First-principles data

Crystal, System, Functional, Remark, ¹¹⁵In quadrupolar coupling constant C_Q [MHz]
"InGaZnO4 (amorphous, quench rate = 3 K/ps)", "In atom (bonded to 5 O; 3.21 Å from the defect) at interstitial H (charge -1; as H on metal; nearest metals In at 1.9 Å, Zn at 1.9 Å, Zn at 2.5 Å, In at 3.2 Å and In at 3.3 Å)", HSE06 on r²SCAN geometries, "such values missed their lab check, which had only other elements; a learned potential made the glass; usually not the lowest form at this charge; includes a lasting rearrangement of the glass", 369